First-principles data

We ran DD-r²SCAN on a substitutional P impurity at the O site (PO) in β-Ga2O3 (O site surrounded by 3 Ga atoms averaging 1.91 Å away, m_tot(q = +2) = 1 μB, m_tot(q = +1) = 0 μB, q = +1 not in its ground-state configuration) (remark: one charge is never the lowest (negative U); such values missed their lab check) and found that its Eem for electron capture at q = +2 (vertical, if radiative) is 1.39 eV and its vertical optical ionization energy, electron to the conduction band, initial charge state +1 is 3.90 eV.
When one H2O molecule in amorphous Nb2O5 is calculated with transition-state theory on rev-vdW-DF2 on r²SCAN+rVV10 geometries (remark: not checked against measurements; a learned potential made the glass; may hold only below about 10^-8 Pa; for the intact gas, which may also react with the glass; uncertain by an order of magnitude or more; a real film may be far more permeable; in some cells one of the path's saddles is unconfirmed, so the barrier may be too low, or a lower path may be missing, or what the saddle joins is unconfirmed, or the barrier is only a lower bound for its path, or the energy may include a settling of the glass), the median log10 gas permeability over 5 cells (mol·m⁻¹·s⁻¹·Pa⁻¹, dilute limit, 25 °C) is -20.9.
When Mn on Al's site in alpha-Al2O3 (R-3c) (charge -1, spin 5/2, about C3 symmetry, nucleus: Al with 6 O at 1.83 to 2.02 Å, 2.82 Å from the atom with the most spin, mean of 3 alike) is calculated with DD-PBE0 on HSE06 geometries, the ²⁷Al CQ is 2.01 MHz and the net spin within the atom's Voronoi cell is 0.000 electrons.
We ran r²SCAN on wurtzite-type GaN with magnesium substituted on 16.7% and germanium on 16.7% of the cation sites (fully relaxed, one Ga32Mg8Ge8N48 SQS, uniform switching through the layered hexagonal (P6_3/mmc) structure) (remark: the same calculation in r2SCAN+rVV10 missed its lab check; real films switch at far lower fields) and found that its Ec,int from the path's maximum slope, forward direction is 40.6 MV/cm and its intrinsic coercive field for backward switching, from the steepest slope of the energy path is 41.0 MV/cm.
We ran PBEsol ΔSCF on r²SCAN+rVV10 geometries on a surface O atom (bonded to 2 Hf, and to Si of the adsorbate; 0.1 Å above the adsorbate-free surface's top heavy atom) beside reacted SiI4 (split into I3Si (on Hf and O) and I (on Hf)) on bare, unpassivated (-111) surface of the monoclinic polymorph of HfO2 (adsorbate coverage of 0.76 per nm²) (remark: its lab check passed, but had no case like this; other products may be lower) and found that its O 1s BE (vs. E_vac of the adsorbate-free surface, one-point calibration to experiment) is 536.85 eV and its EB(O 1s) − EB(substrate O 1s) is 1.20 eV.
When the Hf–C complex (HfSi–CSi) in β-Si3N4 (spin magnetic moments of 0 and 1 μB in charge states 0 and -1, respectively) is calculated with r²SCAN (remark: such values missed their lab check), the spectral width of the emission at T = 0 K (e⁻ capture, initial q = 0) is 0.49 eV and the luminescence band width at 0 K for capture of a hole by the defect with charge -1 is 0.63 eV.
When CH3CH(CH3)OH* dissociation to CH3C(CH3)OH* + H* on C6H6/Mo(110) with 1.7 C6H6 species/nm² (cell cross-section 1.75 nm^2) is calculated with harmonic transition-state theory on r²SCAN+rVV10//rev-vdW-DF2 (remark: the same calculation in rev-vdW-DF2 missed its lab check on clean surfaces' barriers; any barrier to entering the layer is left out; may be too fast, as any rise to the separated fragments isn't counted), the log10 of the unblocked reaction probability per gas-surface encounter at 300 °C (no blocking by the layer) is -3.2.
We ran harmonic transition-state theory on r²SCAN+rVV10//rev-vdW-DF2 on the reaction Rh(CH2CHCH2)(CO)2* + H* → Rh(CO)2* + CH3CHCH2* on Rh(111) (remark: the same calculation in rev-vdW-DF2 missed its lab check on barriers; a ligand is bound by another atom than usual; DFT didn't follow the whole path; the slab's lower magnetic state isn't used) and found that its base-10 logarithm of the per-site reverse rate constant in s⁻¹ at 300 °C and unit coverages is 5.2.
We ran r²SCAN+rVV10 on the reaction Si-O + HBr → Si-Br + H-O of one molecule with one Si-O bond in Si4O5N2 glass (reactant complex at a single typical site: bond length 1.66 Å, Si under attack with 3 O and 1 N neighbors, departing O with 2 Si neighbors and a bond angle of 93°) (remark: a learned potential made the glass) and found that its q_Bader(attacked Si) is 3.21 e, its q_Bader(leaving O) is -1.62 e, its Bader charge on the Br atom of the molecule is -0.21 e and its QTAIM charge of the transferred H atom is 0.22 e.
We ran PBEsol on HSE06 geometries on Ge on Y's site next to a vacancy of O in cubic Y2O3 (Ia-3) (charge -2, spin 1/2, on the Y site with 6 O at a mean 2.28 Å, about C1 symmetry, nucleus: O with 3 Y at 2.15 to 2.23 Å, 3.29 Å from the atom with the most spin) and found that its ¹⁷O Fermi contact term is -14.7 MHz, its ¹⁷O anisotropic HFCC A_aniso (A∥ = A_iso + 2A_aniso) is -3.95 MHz, its e²qQ/h for ¹⁷O is -0.74 MHz and its net spin within the atom's Voronoi cell is 0.039 electrons.
When V on W's site at the top of the slip by 1/2[11-1] on (112) in W (Im-3m) is calculated with r²SCAN, the vanadium Bader net charge at the nearest site to the fault plane is 0.77 e, the d_min(V–X) at the site nearest the fault plane, X = any neighboring atom is 2.678 Å, the Bader charge of V far from the fault is 0.86 e, the nearest-neighbor distance of V far from the fault is 2.726 Å and the ΔV_rel at a site remote from the fault plane is -2.5 Å^3.
We ran r²SCAN on an O atom (neighbours Ga at 1.79 Å (which has 4 O), Zn at 1.96 Å (4 O), Zn at 1.98 Å (3 O); 2.68 Å from the defect) at an O vacancy holding one H (charge 0; as H on metal; the missing O was bonded to 1 Ga and 3 Zn; nearest metals Zn at 1.9 Å, Zn at 2.1 Å, Ga at 2.1 Å, Zn at 3.0 Å and Ga at 3.3 Å) in amorphous Ga-Zn oxide (Ga:Zn = 1:1) (remark: not checked against measurements; a learned potential made the glass; the structure isn't a minimum in HSE06; it may ionize in a larger cell; this form is never the stable one in HSE06) and found that its A_iso(¹⁷O) is -39.1 MHz, its principal ¹⁷O HFCC (smallest in magnitude) is -34.8 MHz, its principal ¹⁷O hyperfine coupling constant of intermediate magnitude is -35.4 MHz and its largest-magnitude principal value of the ¹⁷O hyperfine tensor is -47.0 MHz.
When SiO2 (P4_12_12, No. 92) (α-cristobalite type, uniaxial-stress tension in the [110] direction, remaining stresses relaxed) is calculated with r²SCAN (remark: past the first instability in r2SCAN), the length of the most stretched Si–O bond at 14.7% tensile strain is 1.615 Å.
When the gas-phase dissociative ionization e⁻ + Te(tBu)Cl → Te(tBu)⁺ + Cl + 2 e⁻ is calculated with ωB97M-V//ωB97X-D3(BJ) (remark: not checked against measurements), the Eth (thermochemical, 0 K) is 10.70 eV.
When the band of the symmetric Mo-O stretch of O bonded to Mo (one mode per cell) at the reacting site before the step O-MoO2Cl* + H2O → O-MoO2(OH)* + HCl (earlier: MoO2Cl2 binds at O-H and loses Cl as HCl) on a-InGaZnO4 surface at a coverage of 6.9 OH/nm² (supercell cross-section 1.2 nm²) is calculated with PBEsol (remark: not checked against measurements; one small patch, and a learned potential made the glass), the out-of-plane IR intensity per cell is 37 km/mol.
When the splitting of CHCC* into CH* and C2* on the scandium/silicon-terminated (010) face of ScSi (c the shortest axis, b the longest) is calculated with RPBE//rev-vdW-DF2 (remark: not checked against measurements), the reaction energy with each species adsorbed separately is 0.32 eV.
We ran r²SCAN on r²SCAN+rVV10 geometries on a freestanding (111) film of cubic-phase CeO2 (fluorite, space group Fm-3m) with a thickness of 5 cation layers (under +2% biaxial strain, clean surfaces) (remark: not checked against measurements) and found that its specific surface energy (mean of both faces, relative to the equally strained crystal) is 0.95 J m-2, its energy relative to the bulk cubic (fluorite, Fm-3m) phase without strain is 331.3 meV per cation, its energy of the equally strained crystal that it was cut from relative to the bulk cubic (fluorite, Fm-3m) phase without strain is 16.6 meV per cation and its unsigned vacuum potential jump ΔV_vac between opposite faces is 0.00 eV.
When the O atom (of those within 4 Å) whose 1s level changes most at an O vacancy (charge +2) in amorphous In-Ga oxide (In:Ga = 1:5) is calculated with LAK on r²SCAN geometries (remark: such values missed their lab check; a learned potential made the glass; some sites aren't minima in HSE06; most sites include a lasting rearrangement of the glass), the mean magnitude of the ¹⁷O quadrupolar coupling constant C_Q over 38 sites is 4.96 MHz, the minimum magnitude of the ¹⁷O quadrupolar coupling constant C_Q over 38 sites is 2.24 MHz, the maximum magnitude of the ¹⁷O quadrupolar coupling constant C_Q over 38 sites is 7.16 MHz, the site-to-site variation in the absolute ¹⁷O quadrupole coupling constant C_Q (1σ, 38 sites) is 1.17 MHz, the size of the quadrupole coupling C_Q of ¹⁷O, mean over the 4 sites where it's bonded to 2 Ga is 4.89 MHz and the size of the quadrupole coupling C_Q of ¹⁷O, mean over the 20 sites where it's bonded to 3 Ga is 5.25 MHz.
When a C atom (in C6H14O3V; bonded to 3 H and C; one of 4 alike) of the adsorbed product of the step Si-H* + VO(OiPr)3 → Si-VO(OiPr)2* + iPrOH on hydrogen-passivated Si(100)-2×1 surface with a single H on every dimer atom (adsorbate coverage of 0.85 per nm²) is calculated with r²SCAN ΔSCF on r²SCAN+rVV10 geometries (remark: its lab check passed, but had no case like this; the product may have lower forms), the C 1s BE (vs. E_vac of the adsorbate-free surface, one-point calibration to experiment) is 289.75 eV.
When cyclo[C(CH)CCHCHCH] adsorbed on Al-terminated Ni2Al3(10-11) is calculated with rev-vdW-DF2, the shortest C–Al bond length between adsorbate and surface is 2.00 Å and the longest C–C bond in the adsorbed species is 1.47 Å.
We ran harmonic transition-state theory on optB88-vdW//rev-vdW-DF2 on the reaction AlI3* → AlI2* + I* on Al/Co-terminated CoAl(110) precovered with 6.6 CO per nm² (0.91 nm² cell) (remark: the same calculation in rev-vdW-DF2 missed its lab check on clean surfaces' barriers; the saddle has no imaginary mode on a rigid slab; the layer rearranges into a higher form than its reference, and a lower one may exist; may be too fast, as any rise to the separated fragments isn't counted) and found that its decadic logarithm of the forward rate coefficient in s⁻¹ at 200 °C is 5.1, its decadic logarithm of the forward rate coefficient in s⁻¹ at 300 °C is 6.3, its decadic logarithm of the forward rate coefficient in s⁻¹ at 400 °C is 7.1 and its log10 of the unblocked reaction probability per gas-surface encounter at 300 °C (no blocking by the layer) is 0.0.
We ran ωB97M-V/C-PCM//B3LYP-D4 with no outer waters on the aqueous complexation reaction [Ir(H2O)6]³⁺ + C2H3O2⁻ = [Ir(C2H3O2)(H2O)5]²⁺ + H2O (ligand, in any protonation state: acetate) (remark: the same calculation in ωB97M-V/SMD missed its lab check) and found that its base-10 logarithm of the binding constant K at 25 °C is 26.7.
We ran r²SCAN on an O atom (bonded to 2 In and 1 Ga; 3.71 Å from the defect) at interstitial H (charge -1; as H on metal; nearest metals Zn at 1.7 Å, In at 1.8 Å, In at 2.6 Å, In at 3.3 Å and Ga at 3.7 Å) in amorphous indium gallium zinc oxide with an atomic ratio of In:Ga:Zn = 3:2:1 (remark: not checked against measurements; a learned potential made the glass; usually not the lowest form at this charge; without the cell's charged background, about 0.2 eV higher per unit of positive charge; with the core hole its sign may differ) and found that its O 1s XPS binding energy shift (initial-state approximation) referenced to the mean of all O sites in the defect-free film is 0.22 eV and its O 1s BE shift (initial state only, same atom, defective minus pristine) is 0.04 eV.
When CH2CHNCH_ads → CHCHNCH_ads + H_ads on aluminum-terminated NiAl(100) is calculated with RPBE//rev-vdW-DF2, the ETS − EIS, with the adsorbed reactant as initial state is 0.84 eV.
We ran r²SCAN on oxygen trapped by the boron vacancy in NbB2 (P6/mmm, No. 191) (remark: not checked against measurements; the real crystal is probably full of vacancies, unlike this ideal one) and found that its log₁₀(N_vac/N_host) for a trapped O fraction of 0.5 at T = 100 °C is -14.8, its log₁₀(N_vac/N_host) for a trapped O fraction of 0.5 at T = 400 °C is -8.6 and its log₁₀(N_vac/N_host) for a trapped O fraction of 0.5 at T = 800 °C is -5.8.
We ran DD-PBE0 on HSE06 geometries on a substitutional vanadium impurity at the B site in cubic BN (charge -1, spin 3/2, about C3v symmetry, nucleus: V with 4 N at 1.85 to 1.86 Å, part of the defect and with the most spin) and found that its net spin within the atom's Voronoi cell is 2.227 electrons.
We ran r²SCAN on Sn diffusion via vacancies in V2N (P-31m, No. 162) (substitutional on the V site, paired with a V vacancy, chemical potentials limited by the elemental phases or spontaneous vacancy formation, competing compounds neglected) (remark: this method missed its lab check; diffusion in real samples may be far faster) and found that its activation energy of diffusion with equilibrium vacancies, V-rich is 4.94 eV and its activation energy of diffusion with equilibrium vacancies, N-rich is 3.30 eV.
When an ordered alloy with indium at a site fraction x = 1/4 on the gallium sublattice of GaN (P6_3mc, No. 186) (wurtzite, charge-neutral Ga3InN4 cell, space group P3m1, In occupying entire (0001) planes, (10-10)[-12-10] shear with all other stress components relaxed) is calculated with RPBE (remark: not checked against measurements; earlier instabilities weren't tested), the ideal shear strength (first maximum of the true stress) is 14.5 GPa, the engineering shear strain γ at the ideal shear strength is 28 % and the ideal shear strength change (τ_alloy − τ_host)/τ_host is -21.8 %.
We ran r²SCAN on an O vacancy with added H and Cl near the interface of SiO2 on Si0.75Ge0.25(001) strained to Si (0.3 angstroms inside the Si0.75Ge0.25 from interface 1) (remark: one site in one model; shallow levels aren't counted) and found that its charge state with the lowest formation energy at every Fermi level in the Si0.75Ge0.25 gap is 0.00 e.
We ran r²SCAN on an In atom (with a share of the trapped electrons; neighbours O at 2.13, 2.25 and 2.27 Å; nearest metal Zn at 3.07 Å; 2.42 Å from the defect) at interstitial H (charge -1; as a hydroxyl; nearest metals In at 2.4 Å, Zn at 2.5 Å, Zn at 2.5 Å, In at 2.6 Å and Zn at 3.4 Å) in amorphous In-Zn oxide (In:Zn = 1:2) (remark: such values missed their lab check, which had only other elements; a learned potential made the glass; it may ionize in a larger cell; metals trap two of the electrons, and in HSE06 such forms are almost never as stable as charge +1) and found that its ¹¹⁵In NMR quadrupolar coupling parameter C_Q is -290 MHz and its quadrupolar asymmetry parameter ηQ is 0.45.
When an N atom (bonded to 6 Ta at 2.17 to 2.29 Å; bonded to the added Ta; in the electrode's outer plane) at Ta on Al's site (2.4 Å into the amorphous Al2O3 from the electrode's outer plane) in a stack of amorphous Al2O3 between TaN(001) electrodes with 4.8 more O per nm² is calculated with LAK ΔSCF on r²SCAN geometries (remark: atoms' shifts narrowly missed their lab check; one small model of the interface; the stack has a lower, rebuilt form), the change in the same atom's N 1s binding energy on introducing the defect is -0.26 eV.
When HF/HCl-induced Si–N scission in Si(CH3)2(NH2)-NHSiH3 (a cluster mimicking SiCN) in aqueous medium (microsolvated by 3 additional H2O, c(preassociated etchant) = 1 mol/L, associative path) is calculated with LC-ωPBE-D3(BJ)/SMD//B3LYP-D4 (remark: this method missed its lab check; ωB97M-V's Si-N barriers are far below those from measured etch rates), the ΔG‡ at 25 °C (maximum rise in G from the reactants or any prior minimum) is 36.6 kJ/mol and the log₁₀(k_TST/s⁻¹) per bond (25 °C, [preassociated etchant] = 1 M) is 6.4.